* tetragonal Bi5 Ga4 In1 (space group I-4m2, no. 119): DFT (PBEsol) volume 33.0 Å³ per atom
* trigonal Hf1 S1 Se3 Ti1 (space group P3m1, no. 156): r2SCAN+rVV10 energy of formation -1.50 eV per atom
* rhombohedral Fr1 Se2 Y1 (space group R-3m, no. 166), -0.8% strain applied along the [11-20] axis: ωB97X calculated smallest direct gap 7.106 eV
* trigonal Pb2 Se2 Sn1 Te1 (space group P-3m1, no. 164), biaxially strained by +3% in the (10-10) plane: rev-vdW-DF2 (remark: without LO-TO splitting) top optical phonon 131 cm⁻¹
* ZrNbAl4 (space group F-43m): MS0 energy of formation -0.42 eV per atom
* orthorhombic C1 Cl1 N1 (space group Pmmn, no. 59): PET-OMAD-S+D3(BJ) (machine-learned potential) lowest optical phonon at the zone centre (negative if imaginary) 66.63 cm⁻¹
* TiAgB (space group Cmcm): BEEF-vdW energy of formation -0.45 eV per atom
* tetragonal Mg1 Zn1 Zr1 (space group P4/nmm, no. 129): r2SCAN+SOC volume 19.5 Å³ per atom